Simulation summary

crystal & space group & system & method & remark & result \\
\hline
gas-phase dissociative ionization e⁻ + ZnMe2(NHMe2) → ZnMe2⁺ + HNMe2 + 2 e⁻ & - & - & CCSD(T)//ωB97X-D3(BJ) & not checked against measurements & thermochemical threshold at 0 K 9.49 eV \\
columbium carbide & Fm3̄m & vacancy-assisted In migration, Nb-site substitutional–vacancy pair, vacancy also on the Nb site & r²SCAN & - & Bader charge of In in the lowest-energy configuration 1.50 e; In magnetic moment in the lowest-energy configuration 0 Bohr magnetons; ground-state relaxation volume 1.1 Å3; shortest In-C distance in the lowest-energy state 2.31 Å \\
cleavage of the Cu(O₂CH)–O₂CH bond in gas-phase Cu(O₂CH)₂ & - & - & CCSD(T)//ωB97X-D3(BJ) & not checked against measurements & bond dissociation energy D_0 3.72 eV \\
amorphous oxide with a metal composition of In:Ga:Zn = 5:1:6 & - & O atom (bonded to 3 In and 1 Zn; 3.66 Å from the defect) at an O vacancy (charge 0; the missing O was bonded to 1 In, 1 Ga and 2 Zn; nearest metals Ga at 1.4 Å, Zn at 1.6 Å, Zn at 1.7 Å, In at 2.7 Å and Zn at 3.3 Å) & LAK on r2SCAN geometries & such values missed their lab check; a learned potential made the glass & C_Q (e²qQ/h) of ¹⁷O -1.66 MHz \\